Simulation summary

compound & space group & method & enthalpy of formation [eV per atom] \\
\hline
Hf-Ag-Zn compound HfAg$_2$Zn & Fm-3m & MACE-MPA-0 (machine-learned potential) & 0.0 \\